Computed values

Pd3B2 (R-3c); r2SCAN; elastic constant C33: 218.5 GPa; elastic constant C44: 106.0 GPa; Poisson's ratio (Hill average): 0.358; longitudinal speed of sound in a polycrystal: 5.351 km/s; transverse speed of sound in a polycrystal: 2.514 km/s; elastic Debye temperature: 368.9 K